Computed values

Within r2SCAN, Rb₂NaSbF₆ (space group Fm-3m, #225) is found to have a magnetization M of 0.00 Bohr magnetons per atom. PdSCl (space group C2/m, #12) was studied in rev-vdW-DF2, where its magnetization M equals 0.00 Bohr magnetons per atom. CsCo2Se2 (space group I4/mmm) was studied in r2SCAN, where its magnetization M equals 0.00 Bohr magnetons per atom. Within r2SCAN, Li2HgO2 (space group R-3m) is found to have a magnetization M of 0.00 Bohr magnetons per atom. Within r2SCAN+U, CaCr₂O₄ (space group Fd-3m, #227) is found to have a magnetization M of 0.86 Bohr magnetons per atom. Within r2SCAN+rVV10, MoTcO4Cl2 (space group P21/m) is found to have a magnetization M of 0.00 Bohr magnetons per atom. Within PBE, Pb₂Al₃I₁₃ (space group R32, #155) is found to have a magnetization M of 0.00 Bohr magnetons per atom. Within r2SCAN, MnGa₂Se₄ (space group I-42m, #121) is found to have a magnetization M of 0.00 Bohr magnetons per atom.